Calculated properties

compound	system	functional	remark	surface binding energy of the adsorbate, E_b (negative if bound) [eV]
N2H4 adsorbed on Ru(0001) precovered with 1.3 chd per nm²	1.59 nm² cell, chd: 1,3-cyclohexadiene	rev-vdW-DF2	this method missed its lab check on clean surfaces; the search may have missed a lower arrangement of the layer	-1.36
HI adsorbed on the Ir(111) surface precovered with 2.9 × 10^14 PF3/cm²	simulation cell of 1.03 nm² in the surface plane	rev-vdW-DF2	this method missed its lab check on clean surfaces	-0.78